First-principles data

Within HSE06+D3, ordered Mg₀.₂₅Hg₀.₂₅Zn₀.₅Se (I-42m) is found to have a calculated energy gap of 2.08 eV.
Within r2SCAN+U+rVV10, CuCdF₄ (copper cadmium fluoride) (I4/mcm) is found to have a shear modulus of 37 GPa and a Young's modulus E of 100 GPa.
The (010) surface of wolframite-type nickel(II) tungstate was studied in the study of adsorption in HSE06+D4 (starting from r2SCAN's structures), where its OH adsorption energy (HSE06+D4) equals 1.98 eV.
Within DFT-r2SCAN, ScFeSi (Pnma) is found to have a bulk modulus K of 111 GPa.
ScAlN2 (Pna21) was studied in r2SCAN+rVV10, where its cell volume per atom equals 12.1 Å³ per atom.
BaLaGa₃O₇ (barium lanthanum gallium oxide) (Cmm2) was studied in DFT-r2SCAN, where its mass density equals 5.49 g/cc, its energy above the lowest-energy combination of other phases equals -7 meV atom⁻¹ and its cohesive energy equals 5.54 eV/atom.
The (01-18) surface of La-Y-Mg compound LaYMg₆ (R-3m) was studied in DFT-r2SCAN (remark: on (01−18), nearest to La), where its r2SCAN activation energy for dissociation of adsorbed H₂ equals 0.06 eV and its energy of the H₂ dissociation transition state with the r2SCAN functional equals -0.18 eV.
The (103) surface of Sc5Ga3 (I4/mcm) was studied in r2SCAN+rVV10, where its γ_surf equals 1.61 J/m^2.
Within DFT-r2SCAN, Lu₂HgO₄ (lutetium mercury oxide) (C2/m) is found to have a bulk modulus K of 132 GPa.
Within DFT-r2SCAN, the (02-1) surface of Ba2GdMoO6 (I4/m) is found to have a γ_surf of 0.99 J/m^2.
The (010) surface of AcTe₂S (Cmcm) was studied in DFT-r2SCAN, where its WF equals 5.01 eV.
Within RPA, on RPBE's structures, the (0001) surface of HfTiInC (hafnium titanium indium carbide) (P-3m1) (sites: 2) is found to have a ΔE_ads of CO at the RPA level of -2.38 eV.